{"formula": "bilayer of a-La2O3 on top of a-HfO2", "case": "O atom (bonded to 3 La at 2.31 to 2.36 Å; 3.9 Å from the defect's centre; 6.3 Å into the amorphous La2O3 from the interface) at an O vacancy (charge +2; 3.5 Å into the amorphous La2O3 from the interface) in a stack", "xc": "HSE06 ΔSCF", "remark": "atoms' shifts narrowly missed their lab check; one small model of the interface; includes a wider rearrangement of the stack", "O 1s core-level shift with respect to the mean binding energy in the interior of a-La2O3 without the defect [eV]": 0.09}
{"formula": "(101)-oriented alpha-cristobalite SiO2 with a silanol number of 4.9 OH/nm2 (all single silanols)", "case": "reaction O-H* + GeCl4 + pyridine → O-GeCl3* + pyridine·HCl (first ligand exchange), simulation box cross-sectional area: 1.63 nm2", "xc": "r2SCAN+rVV10", "outward dipole moment change Δμ per cell after the reaction step, relative to the surface before it, excluding any gas-phase product [e Å]": 0.24}
{"formula": "wurtzite GaN", "sg": "P63mc", "case": "As on N's site next to Sc on Ga's site, charge +2, spin 1, about Cs symmetry, nucleus: Ga with 3 N at 1.89 to 1.91 Å and 1 As at 2.39 Å, 2.39 Å from the atom with the most spin", "xc": "r2SCAN on HSE06 geometries", "nuclear quadrupole coupling constant (NQCC) of gallium-69 [MHz]": 42.7, "spin density integrated over the atom's Voronoi cell [electrons]": 0.050}
{"formula": "perovskite-phase GdScO3", "case": "(111) film biaxially strained by +2%, P21/c structure, pseudo-cubic cell with a ≤ b ≤ c, single domain, clamped at constant strain, 0 K", "xc": "r2SCAN+rVV10 with PBEsol's Born charges and ε∞", "remark": "not checked against measurements", "minimum eigenvalue of the total (electronic + ionic) dielectric tensor": 21.5, "middle principal value of the diagonalised static permittivity tensor": 24.8, "highest principal value of the static permittivity tensor": 29.4}
{"formula": "amorphous indium gallium zinc oxide with an atomic ratio of In:Ga:Zn = 2:1:3", "case": "Zn atom (bonded to 4 O; 3.95 Å from the defect) at interstitial H (charge -1; as H on metal; nearest metals Zn at 1.7 Å, Ga at 1.8 Å, In at 2.6 Å, Ga at 3.0 Å and Zn at 3.0 Å)", "xc": "HSE06 on r2SCAN geometries", "remark": "such values missed their lab check; a learned potential made the glass; usually not the lowest form at this charge", "⁶⁷Zn C_Q [MHz]": 28.6}
{"formula": "amorphous In-Ga oxide (In:Ga = 1:2)", "case": "O atom (bonded to 1 In and 2 Ga; 2.56 Å from the defect) at interstitial H (charge -1; as a hydroxyl; nearest metals Ga at 2.4 Å, Ga at 2.6 Å, In at 2.7 Å, Ga at 2.9 Å and In at 2.9 Å)", "xc": "LAK on r2SCAN geometries", "remark": "such values missed their lab check; a learned potential made the glass; metals trap two of the electrons, and in HSE06 such forms are almost never as stable as charge +1; includes a lasting rearrangement of the glass", "nuclear quadrupole coupling constant C_Q of ¹⁷O [MHz]": 5.34}
{"formula": "the reaction CH2CHCHC* → CHCHCHC* + H* on Mo/Si-terminated tetragonal MoSi2(110)", "xc": "r2SCAN+rVV10//rev-vdW-DF2", "remark": "the same calculation in rev-vdW-DF2 missed its lab check", "activation energy (Ea) relative to the adsorbed reactant state [eV]": 0.74}
{"formula": "gaseous BMe2(dmp)", "case": "name: (3-dimethylaminopropyl)dimethylborane", "xc": "G0W0@ωB97X-D3(BJ)//ωB97X-D3(BJ)", "remark": "not checked against measurements", "vertical ionization energy from occupied level 19 (counted from the HOMO, degenerate levels as one) [eV]": 20.8, "vertical ionization energy from occupied level 20 (counted from the HOMO, degenerate levels as one) [eV]": 21.8, "vertical ionization energy from occupied level 21 (counted from the HOMO, degenerate levels as one) [eV]": 22.4, "vertical ionization energy from occupied level 22 (counted from the HOMO, degenerate levels as one) [eV]": 23.7, "vertical ionization energy from occupied level 23 (counted from the HOMO, degenerate levels as one) [eV]": 24.7, "vertical ionization energy from occupied level 24 (counted from the HOMO, degenerate levels as one) [eV]": 29.7}
{"formula": "heavily copper-doped ZnSe (F-43m, 1.4×10²¹ dopant atoms/cm³ on 6.25% of the zinc sites)", "case": "regularly spaced neutral dopants, constrained to the pristine r2SCAN cell, no SO coupling", "xc": "HSE06 on r2SCAN geometries", "remark": "not checked against measurements", "energy of the VBM above the Fermi level for the undoped host at the same hole concentration, assuming rigid bands [eV]": 0.231, "Fermi-level density of states N(EF) for the same number of holes in rigid host bands [per eV per cm³]": 9.2e+21}
{"formula": "Ta(CH3)3Cl2(ads) → Ta(CH3)3Cl(ads) + Cl(ads) on Si-terminated TaSi2(10-12), CH3-precovered at 6.5 nm⁻²", "case": "slab area 1.53 × 10⁻¹⁴ cm² per cell", "xc": "harmonic transition-state theory on rev-vdW-DF2", "remark": "this method missed its lab check on clean surfaces' barriers; the saddle has no imaginary mode on a rigid slab; the surface itself rearranges; the layer rearranges into a higher form than its reference, and a lower one may exist; may be too fast, as any rise to the separated fragments isn't counted", "log10(reaction probability per collision from the gas) at 300 °C, site blocking by the layer ignored": -21.7}
{"formula": "amorphous Al2O3 with 7.2 OH per nm²", "case": "O atom (bonded to C and Si) of intact adsorbed SiPh(OMe)3, coverage 0.45 per nm²", "xc": "r2SCAN ΔSCF on r2SCAN+rVV10 geometries", "remark": "its lab check passed, but had no case like this; one small patch, and a learned potential made the glass; the surface is metastable, as it has a lower form", "O 1s binding energy (referenced to the vacuum level of the adsorbate-free surface, calibrated to one measured line) [eV]": 537.98, "O 1s BE shift from the substrate signal [eV]": 1.94, "initial-state part of BE(O 1s) − BE(substrate O 1s) [eV]": 1.25, "final-state component of the O 1s CLS (referenced to the substrate line) [eV]": 0.69}
{"formula": "Hf_Mo + H adatom pair in a suspended 2H-MoSe2 monolayer", "xc": "r2SCAN+rVV10", "remark": "the same atoms are lower as another defect; not checked against measurements", "complex binding energy (positive means attraction) for neutral defects [eV]": 1.28}